First-principles data

Q: What does r2SCAN+rVV10 give for a free-standing (001) film of 6 cation layers cut from non-polar orthorhombic (Pbcn) ZrO2 (indexed on a 5.0 × 5.6 × 5.2 Å cell, with 1 H2O taken up on each face per 28 Å² cell) (remark: not checked against measurements; the Pbcn crystal isn't quite a minimum; it may have no barrier to the lower form; only metastable)?
A: The change from the bulk in the spacing between cation layers 1 and 2 (counted from the surface, mean of both faces) is -1.7 %, the change from the bulk in the spacing between cation layers 2 and 3 (counted from the surface, mean of both faces) is 3.7 % and the change from the bulk in the spacing between cation layers 3 and 4 (counted from the surface, mean of both faces) is -6.1 %.

Q: What does ωB97M(2) with measured sublimation enthalpies give for the reaction Ru(dmpd)2(g) + 39 O3(g) → Ru(s) + 14 CO2(g) + 39 O2(g) + 11 H2O(g) (dmpd: 2,4-dimethylpentadienyl) (remark: the same calculation in ωB97M-V missed its lab check)?
A: The reaction enthalpy at 298 K is -156.45 eV.

Q: What does GGA-PBEsol give for Cr_i in α-quartz silicon dioxide [#154] (in the lowest-lying minimum on its diffusion path) (remark: the supercell may bias an open shell's anisotropy; not checked against measurements)?
A: The lowest principal value of the elastic dipole (positive if it expands the crystal) (charge +2, Fermi level at the valence band top) is -2.7 eV, the middle principal value of the elastic dipole (positive if it expands the crystal) (charge +2, Fermi level at the valence band top) is -1.0 eV and the highest principal value of the elastic dipole (positive if it expands the crystal) (charge +2, Fermi level at the valence band top) is 3.7 eV.

Q: What does rev-vdW-DF2 give for P-for-Te substitution in a freestanding 2H-phase MoTe2 monolayer (remark: such values missed their lab check)?
A: The transition level above valence band (+1/0) is -0.11 eV, the transition level below conduction band (+1/0) is 1.21 eV, the transition level relative to the vacuum level (+1/0) is -5.19 eV, the transition level above valence band (0/-1) is 0.46 eV, the transition level below conduction band (0/-1) is 0.65 eV and the transition level relative to the vacuum level (0/-1) is -4.62 eV.